DFT results

Calculations on an isolated Bi atom on F–Si(111) with one F bonded to every outermost Si atom with r2SCAN+rVV10 (remark: the adatom is metastable, as it's lower once it enters or rearranges the surface; an idealized termination) yield a shortest interatomic distance to F at the equilibrium adsorption site (lowest in energy) of 3.56 angstrom, a vertical distance above the outermost atom of the clean surface, at the minimum-energy site of 2.76 angstrom, a Bader charge at the preferred adsorption site of 0.09 e and an adatom local spin magnetic moment, magnitude, by Hirshfeld analysis at the energetically most favourable site of 2.84 μB.